{"formula": "gallium nitride", "case": "Ca-on-Ga substitution neighboring Li in an interstitial position, charge +1, spin 1/2, about Cs symmetry, nucleus: N with 3 Ga at 1.96 to 2.00 Å and 1 Ca at 2.17 Å, with the most spin", "xc": "hybrid DFT (HSE06)", "¹⁴N isotropic hyperfine coupling constant [MHz]": 33.3, "¹⁴N anisotropic hyperfine constant b (A∥ = a + 2b) [MHz]": 36.4, "¹⁴N NQCC [MHz]": 3.79, "quadrupole asymmetry parameter": 0.04, "net spin within the atom's Voronoi cell [electrons]": 0.764, "PAW-sphere s spin population of the atom [electrons]": 0.021}
{"formula": "aluminum nitride", "case": "C-on-N substitution neighboring a Mg-on-Al substitution, charge 0, spin 1, about Cs symmetry, nucleus: N with 4 Al at 1.89 to 1.90 Å, 2.94 Å from the atom with the most spin", "xc": "hybrid DFT (HSE06)", "remark": "the ground state is unsure", "¹⁴N isotropic hyperfine coupling constant [MHz]": 2.38, "¹⁴N anisotropic hyperfine constant b (A∥ = a + 2b) [MHz]": 1.21, "¹⁴N NQCC [MHz]": 0.17, "quadrupole asymmetry parameter": 0.27, "net spin within the atom's Voronoi cell [electrons]": 0.040, "PAW-sphere s spin population of the atom [electrons]": 0.002}
{"formula": "h-BN", "sg": "P63/mmc", "case": "Be on B's site next to Si on B's site, at the measured lattice, charge -1, spin 1/2, about C1 symmetry, nucleus: N with 1 B at 1.40 Å, 1 Be at 1.57 Å and 1 Si at 1.66 Å, 1.66 Å from the atom with the most spin", "xc": "DD-PBE0 on HSE06 geometries", "remark": "this charge is never the stable one", "¹⁴N isotropic hyperfine coupling constant [MHz]": 12.1, "¹⁴N anisotropic hyperfine constant b (A∥ = a + 2b) [MHz]": 5.39, "¹⁴N NQCC [MHz]": -2.01, "net spin within the atom's Voronoi cell [electrons]": 0.095}
{"formula": "β-Si3N4", "sg": "P63/m", "case": "Rh on Si's site, charge -2, spin 3/2, about Cs symmetry, nucleus: N with 2 Si at 1.64 to 1.65 Å and 1 Rh at 2.00 Å, 2.0 Å from the atom with the most spin", "xc": "PBEsol on HSE06 geometries", "¹⁴N isotropic hyperfine coupling constant [MHz]": 6.13, "¹⁴N anisotropic hyperfine constant b (A∥ = a + 2b) [MHz]": -1.54, "¹⁴N NQCC [MHz]": -1.09, "net spin within the atom's Voronoi cell [electrons]": 0.220}